* unsupported (010) nanosheet comprising 6 cationic layers of orthorhombic Pca21-Hf0.5Zr0.5O2, polar axis c, Hf and Zr in alternate planes, with 2 H2O taken up on each face per 27 Å² cell: r2SCAN on r2SCAN+rVV10 geometries (remark: not checked against measurements) E_form from bulk monoclinic P21/c and free molecular H2O at 0 K 16.9 meV per cation, E_rel of the parent crystal (reference: bulk monoclinic P21/c) 54.6 meV per cation
* unsupported (010) nanosheet comprising 8 cationic layers of orthorhombic Pca21-HfO2, polar axis c, with 2 H2O taken up on each face per 26 Å² cell: PBEsol on r2SCAN+rVV10 geometries (remark: not checked against measurements) E_form from bulk monoclinic P21/c and free molecular H2O at 0 K 19.1 meV per cation, E_rel of the parent crystal (reference: bulk monoclinic P21/c) 60.0 meV per cation
* substrate-free ZrO2 film 5 cation layers thick, cut parallel to the (101) plane of the tetragonal P42/nmc crystal, indexed on a 3.6 × 3.6 × 5.2 Å cell, with 6 H2O taken up on each face per 45 Å² cell: r2SCAN on r2SCAN+rVV10 geometries (remark: not checked against measurements) E_form from bulk monoclinic P21/c and free molecular H2O at 0 K -152.4 meV per cation, E_rel of the parent crystal (reference: bulk monoclinic P21/c) 79.8 meV per cation